Calculated properties

Task: estimate the r2SCAN result for monoclinic TiNi₂Pt₂ intermetallic [P2/c] (SL with (m, n) = (2, 2)).
Answer: density of states within about 0.4 eV of the Fermi level 0.984 states/eV per atom, spin polarisation near the Fermi level -32.92 % and largest spin moment on one atom 0.949 μB

Q: What does PBEsol give for trigonal Ga₂AlBP₃Sb [P3m1] (SL with (m, n) = (1, 1))?
A: The density of states within about 0.4 eV of the Fermi level is 0.161 states/eV per atom.

Task: estimate the OFR2 result for CaFeRuNi3 [P6/mmm] (1 + 1 superlattice).
Answer: density of states within about 0.4 eV of the Fermi level 1.070 states/eV per atom, spin polarisation near the Fermi level -33.41 % and largest spin moment on one atom 2.860 μB

Task: estimate the AM05 result for δ-AuSn [P6₃/mmc].
Answer: density of states within about 0.4 eV of the Fermi level 0.334 states/eV per atom

Q: What does r2SCAN give for Gd2SbO2 [I4/mmm]?
A: The density of states within about 0.4 eV of the Fermi level is 0.140 states/eV per atom, the spin polarisation near the Fermi level is -2.27 % and the largest spin moment on one atom is 6.912 μB.

Q: What does PBEsol give for Cu5Au5Sn2 [P2] (1 + 1 superlattice)?
A: The density of states within about 0.4 eV of the Fermi level is 0.291 states/eV per atom.

Q: What does r2SCAN give for orthorhombic TiCo₂CuAlGa [Pmm2] (SL with (m, n) = (1, 1))?
A: The density of states within about 0.4 eV of the Fermi level is 0.551 states/eV per atom.

Task: estimate the WC result for TiNbIr2SiGe [P3m1] (1 + 1 superlattice) (remark: doubtful: the cells may differ in a second way, such as a distortion that only some of them made, so their differences needn't come from the stated change).
Answer: density of states within about 0.4 eV of the Fermi level 0.472 states/eV per atom

Task: estimate the r2SCAN result for cubic Sc₂IrNi intermetallic [Fm3̄m].
Answer: density of states within about 0.4 eV of the Fermi level 0.525 states/eV per atom

Task: estimate the r2SCAN+SOC result for tetragonal Ba₈PbGeP₂ [P4/mmm] (SL with (m, n) = (1, 1)).
Answer: density of states within about 0.4 eV of the Fermi level 0.537 states/eV per atom

Q: What does PBEsol give for trigonal CMo₂ [P3̄m1]?
A: The density of states within about 0.4 eV of the Fermi level is 0.524 states/eV per atom.

Q: What does v2-sregTM give for tetragonal Zr₂Si (zirconium silicide) [P4/nmm]?
A: The density of states within about 0.4 eV of the Fermi level is 0.722 states/eV per atom.